| crystal | space group | method | bulk modulus K [GPa] |
|---|---|---|---|
| rhombohedral Cu3Zr8N12 | R-3m | PBEsol | 175 |